Q: What does HSE06 give for HfCuAl2 (P4/mmm)?
A: The electronic density of states near the Fermi level (within about 0.4 eV) is 0.279 states/eV per atom.

Task: estimate the r2SCAN result for a (110) film of ordered NbW$_{0.5}$Mo$_{0.5}$ (thickness: approx. 9 Å).
Answer: electronic density of states near the Fermi level (within about 0.2 eV) 0.839 states/eV per atom

Task: estimate the HSE06 result for a scandium-for-barium substitution (site 1 of 3) in hexagonal perovskite Ba$_{5}$Ta$_{4}$O$_{15}$ (1-in-5 replacement).
Answer: ΔE$_{sub}$ 2.08 eV

In the lab, undoped GeBi2Te4 (R-3m) shows a band gap of 0.23 eV.
Q: What does HSE06 give for a palladium-for-germanium substitution in GeBi$_{2}$Te$_{4}$ (R$\bar{3}$m) (1-in-4 replacement) (remark: doubtful)?
A: The theoretical largest energy gap near the Fermi level is 0.398 eV.

Task: estimate the PBEsol result for the (001) surface of Tl$_{2}$ReCl$_{2}$Br$_{4}$ (C2/m) (17.7 Å thick film) (remark: not the ground state).
Answer: surface energy σ 0.07 J/m^2

Q: What does r2SCAN give for a silicon-for-gallium substitution in WNi$_{6}$Ga (P4/mmm) (1-in-4 replacement)?
A: The ΔE$_{sub}$ is -0.14 eV.

Q: What does rVV10 give for a sheet of MnPdTe$_{2}$ (R3m) (2L)?
A: The theoretical E$_{g}$ is 0.00 eV.

Task: estimate the r²SCAN+rVV10 result for a sheet of Fe$_{3}$GeTe$_{2}$ (iron germanium telluride) (P6$_{3}$/mmc) (layer number N = 1).
Answer: electronic density of states near the Fermi level (within about 0.2 eV) 0.447 states/eV per atom, spin polarization near the Fermi level 28.71 % and largest atomic spin magnetic moment 2.816 μ_B

Task: estimate the HSE06 result for an indium-for-aluminum substitution in UNi$_{4}$Al (F$\bar{4}$3m) (1-in-4 replacement).
Answer: ΔE$_{sub}$ 0.68 eV

Q: What does r2SCAN give for Mn$_{3}$IrRhSe$_{8}$ (Cm) (remark: not the ground state)?
A: The volume is 21.9 Å³ per atom.

Task: estimate the r2SCAN result for Sb$_{2}$WO$_{6}$ (C2/m).
Answer: m$_{e}$* 0.97 mₑ

Q: What does r2SCAN give for the (110) surface of Sc$_{2}$Zr$_{2}$Ag (I4/mmm) (9.0 Å thick film)?
A: The electronic density of states near the Fermi level (within about 0.2 eV) is 1.343 states/eV per atom.

Q: What does r2SCAN give for a gold-for-molybdenum substitution in A15 Mo$_{3}$Sn (Pm$\bar{3}$n) (1-in-24 replacement)?
A: The ΔE$_{sub}$ is 1.86 eV.

Q: What does optB88-vdW give for La$_{6}$Ni$_{6}$Au$_{6}$Sn$_{11}$Sb (Cmm2)?
A: The electronic density of states near the Fermi level (within about 0.4 eV) is 0.435 states/eV per atom.

Q: What does MS-B86bl give for VFe$_{4}$Al$_{3}$ (P4/mmm) (remark: doubtful: the average over energy may be far from the value at the Fermi level itself, and can even change the other way)?
A: The spin polarization near the Fermi level is -55.31 %.

Task: estimate the PBEsol result for the (10-10) surface of Pt5Ni (P-62m) (16.3 Å film).
Answer: work function 5.33 eV